DFT results

Q: What does r2SCAN+rVV10 give for the reaction I* + H* → HI(g) (recombinative desorption) at the two atoms of one dimer (Ge-I and Sn-H) on otherwise chlorine-terminated Ge(001) 2x1 surface (2.56 nm² slab cell)?
A: The TS distance between the I and H atoms that become bonded is 1.76 Å, the transition-state interatomic distance of the Sn–H bond broken in the reaction is 2.30 Å, the transition-state interatomic distance of the Ge–I bond broken in the reaction is 2.76 Å and the lower-bound estimate of the transition structure's imaginary frequency is 96 cm-1.